Computed values

ZnBi2O6(10-11) surface in P-31m, 9.7 Å thick film by HSE06 => calculated electronic band gap 1.53 eV; vs experiment: bulk ZnBi2O6 (P42/mnm): optical gap = 1.7 eV (diffuse reflectance)
InGaS2Se in Cmc2_1, ultrathin sheet, 2 ML by SCAN+rVV10 => calculated electronic band gap 2.18 eV